Simulation summary

Within DFT (r2SCAN), tetragonal Mg2Rh5ZnB2 [P4/mbm, no. 127] is found to have a density of states within about 0.4 eV of the Fermi level of 0.315 states/eV per atom.
Within DFT (r2SCAN), the (001) facet of cubic titanium arsenide [P2_13, no. 198] (12.5 Å film) is found to have a density of states within about 0.4 eV of the Fermi level of 0.554 states/eV per atom.
Ti substituting for W in tetragonal WRh6Sn [P4/mmm, no. 123] (1 in 4) was studied in DFT (r2SCAN), where its density of states within about 0.4 eV of the Fermi level equals 0.667 states/eV per atom.
tetragonal LaRhGa [P4/nmm, no. 129] was studied in hybrid DFT (HSE06), where its density of states within about 0.4 eV of the Fermi level equals 0.569 states/eV per atom.